Simulation summary

compound & symmetry & case & theory & remark & result & measured \\
\hline
MgCdZn4O6 & C2/m & (100) surface, 13.0 Å film & DFT (PBEsol) & - & electron affinity 4.8 eV & - \\
AlIn$_{3}$N$_{3}$P & Cm, #8 & (010) surface, 10.7 Å thick film & LAK & - & calculated direct gap E$_{g}$,dir 0.784 eV & - \\
AgRbI$_{2}$ & I$\bar{4}$m2, #119 & (100) surface, 9.0 Å thick film & r2SCAN meta-GGA & - & electron affinity 2.7 eV & - \\
RuWGe$_{2}$ & Fm$\bar{3}$m, #225 & (110) surface, 8.6 Å thick film & DFT (PBEsol) & - & WF 4.6 eV & - \\
VTe$_{2}$ (vanadium ditelluride) & P$\bar{3}$m1, #164 & Sn atom occupying a vanadium lattice site ($\mathrm{Sn_{V}}$), 1 out of 9 & DFT-LDA & - & DOS within ~0.4 eV of E$_{F}$ 0.855 states/eV per atom; spin polarisation of the electronic states near the Fermi level 40.88 %; net spin magnetization integrated over the cell 9.695 Bohr magnetons; maximum local spin moment 1.284 Bohr magnetons & - \\
GaFe$_{2}$AgTe$_{4}$ & I$\bar{4}$2m, #121 & Rh atom occupying a Fe lattice site ($\mathrm{Rh_{Fe}}$), 1 out of 8 & r2SCAN meta-GGA & - & length of lattice vector a 6.166 Å; unit cell dimension c 12.27 Å; mean dopant-site bond length (CN = 4) 2.622 Å; change in cell volume per atom -0.432 % & - \\
WK$_{3}$O$_{3}$F$_{3}$ & R3, #146 & neutral vacancy on the K sublattice ($\mathrm{V_{K}}$) (site 2 of 3), supercell size: 30 atoms, reference: pure elements & DFT (PBEsol) & - & E$_{f}$ 5.2 eV & - \\
BiInTe & Pnma, #62 & (010) surface, 8.9 Å thick film & DFT-LDA & - & electron affinity 4.3 eV & - \\
SrCoGe2 & R-3m & (11-20) surface, 8.0 Å film & vdW-DF-cx & doubtful & maximum local spin moment 0.069 Bohr magnetons & - \\
Al$_{6}$ZrSc$_{2}$ & P6/mmm, #191 & (10$\bar{1}$0) surface, 13.3 Å thick film & r2SCAN meta-GGA & - & average nearest-neighbor distance ⟨d$_{NN}$⟩ 2.721 Å; z$_{max}$ − z$_{min}$ of the slab's atomic positions 11.37 Å; shortest nearest-neighbor distance 2.568 Å & - \\
ZnHg$_{6}$CdS$_{8}$ & P$\bar{4}$2m, #111 & neutral vacancy on the S sublattice ($\mathrm{V_{S}}$) (next to 3 Hg and 1 Zn), supercell size: 32 atoms, reference: pure elements & DFT-LDA & doubtful: it includes the strain energy of another functional's geometry & E$_{f}$ 2.2 eV & - \\
FeP$_{4}$ (iron tetraphosphide) & C222$_{1}$, #20 & - & r2SCAN meta-GGA & - & calculated energy band gap 1.1 eV & FeP4 (monoclinic, P21/c): band gap 0.32 eV (300 K, thermal gap, twice the resistivity activation energy, resistivity vs temperature) \\
Zn$_{4}$Ni$_{2}$Y & P4$_{2}$/mnm, #136 & (001) surface, 6.0 Å thick film & DFT (PBEsol) & - & DOS within ~0.2 eV of E$_{F}$ 0.504 states/eV per atom & - \\
Sn$_{4}$Rh$_{3}$ & R$\bar{3}$m, #166 & - & DFT (PBEsol) & - & volume per atom 20 Å³/atom & - \\
Pt$_{4}$MoW & - & (110) slab, roughly 8 Å in thickness, outermost Mo sites occupied by Fe & DFT (PBEsol) & - & average nearest-neighbor distance ⟨d$_{NN}$⟩ 2.626 Å; vertical height h between the lowest and highest atoms 5.735 Å; separation between a replacement atom and the closest atom in the rest of the thin film 2.596 Å & - \\
Cr$_{8}$V & I4/mmm, #139 & (110) surface, 12.0 Å thick film & DFT (PBEsol) & - & WF 4.9 eV & - \\